We ran PET-MAD corrected by r2SCAN+U, by classical dynamics on Bi2CoAlO6 (space group R3) (element: O, temperature: 1200, vacancies: 2) and found that its log10 of O's tracer diffusion coefficient (or its upper limit) at 1200 K with 2% of its sites empty, in dynamics under a potential corrected by DFT is -7.00 cm²/s, its log ionic conductivity of O (or its upper limit) at 1200 K with 2% of its sites empty is -1.35 log₁₀ of S/cm and its activation energy of O's diffusion with 2% of its sites empty, in dynamics under a potential corrected by DFT is 0.64 eV.

We ran PET-OMat corrected by r2SCAN, by classical dynamics on rhombohedral calcium monouranate (CaUO4) (space group R-3m) (element: O, temperature: 1200, vacancies: 2) and found that its log10 of O's tracer diffusion coefficient (or its upper limit) at 1200 K with 2% of its sites empty, in dynamics under a potential corrected by DFT is -5.96 cm²/s and its log ionic conductivity of O (or its upper limit) at 1200 K with 2% of its sites empty is -0.07 log₁₀ of S/cm.

We ran PET-OMat corrected by r2SCAN, by classical dynamics on Ca2NdNbO6 (space group R3) (element: O, temperature: 1200, vacancies: 2) and found that its log10 of O's tracer diffusion coefficient (or its upper limit) at 1200 K with 2% of its sites empty, in dynamics under a potential corrected by DFT is -6.37 cm²/s and its log ionic conductivity of O (or its upper limit) at 1200 K with 2% of its sites empty is -1.22 log₁₀ of S/cm.

When cubic double perovskite GaSr2SbO6 (element: O, temperature: 1200, vacancies: 2) is calculated with PET-MAD corrected by r2SCAN, by classical dynamics, the log10 of O's tracer diffusion coefficient (or its upper limit) at 1200 K with 2% of its sites empty, in dynamics under a potential corrected by DFT is -7.09 cm²/s, the log ionic conductivity of O (or its upper limit) at 1200 K with 2% of its sites empty is -1.68 log₁₀ of S/cm and the activation energy of O's diffusion with 2% of its sites empty, in dynamics under a potential corrected by DFT is 0.60 eV.